## KBaSF (space group P4/nmm, #129)
HLE16 results
electron effective mass: 1.13 m_0

## ZrAlGe (space group P-62m)
PBEsol results
average DOS within approximately ±0.2 eV of the Fermi level: 0.656 states/eV per atom

## beryllium carbide (BeC₂) (space group P4₂/mnm, #136)
rVV10 results
mean atomic volume: 10 Å^3/atom

## Ba₂HFCl₂ (space group P4̄m2, #115)
LDA results
remark: doubtful: it includes the strain energy of another functional's geometry
ΔE_f: -2.6 eV per atom

## AgBiOSe (space group P4/nmm, #129), +3% biaxial (110) strain at constant perpendicular cell length
HSE06 results
mean nearest-neighbour distance: 2.589 Å
shortest Bi–neighbor distance in the first coordination shell: 2.362 Å
longest Bi–neighbour distance in the first coordination sphere: 2.362 Å

## CGe₃ (space group P4̄m2, #115)
GFN1-xTB (tight binding) results
remark: without LO-TO splitting
highest optical phonon frequency at Γ: 442 cm⁻¹

## Ag₂HgSiSe₄ (space group I4̄2m, #121), strained +2.25% in shear between [110] and [001]
revTPSS results
remark: doubtful: the gap is so narrow that the bands may be crossed or inverted
theoretical lowest direct band-gap energy E_dir: 0.192 eV

## FePdCu2 (space group P4mm)
PBEsol results
lowest zone-center optical phonon frequency (negative if imaginary): 122.6 cm⁻¹

## RbHgInF6 (space group P312)
SevenNet-l3i5 (machine-learned potential) results
ΔE_f: -2.3 eV per atom

## zinc oxide (ZnO) (space group I4cm, #108), -4.5% biaxial (110) strain at constant perpendicular cell length
HSE06 results
theoretical band gap E_g: 2.8 eV
experimental value: unstrained ZnO (hexagonal): band gap = 3.3 eV (4 K, direct)

## SrPdAuAg intermetallic (space group I4̄m2, #119)
PET-MAD-S 1.6 (machine-learned potential) results
mean atomic volume: 21 Å^3/atom

## NbOCl₂Br (space group C2/m, #12), under 4 GPa
r²SCAN+D3(BJ) results
lowest zone-center optical phonon frequency (negative if imaginary): -69.42 cm⁻¹

## Sr2H4SeS3 (space group Cm), -3% uniaxial strain along [001], other dimensions held
r²SCAN+D3(BJ) results
mean nearest-neighbour distance: 1.690 Å
shortest S–neighbor distance in the first coordination shell: 1.341 Å
longest S–neighbour distance in the first coordination sphere: 1.342 Å

## ytterbium nickel silicide (YbNi₂Si₂) (space group I4/mmm, #139)
N12 results
remark: without LO-TO splitting
highest optical phonon frequency at Γ: 416 cm⁻¹

## SrCaHg₂Sn₂ intermetallic (space group P3m1, #156)
PBEsol results
single-crystal elastic constant C33: 61.99 GPa
single-crystal elastic constant C44: 36.69 GPa
VRH Poisson's ratio: 0.247
v_L (polycrystal): 3.288 km s⁻¹
transverse sound velocity v_t of the polycrystalline aggregate: 1.906 km s⁻¹
Debye temperature from elastic wave velocities: 210.6 K

## lithium strontium phosphide (LiSrP) (space group P4/nmm, #129)
LDA results
lowest zone-center optical phonon frequency (negative if imaginary): 103.9 cm⁻¹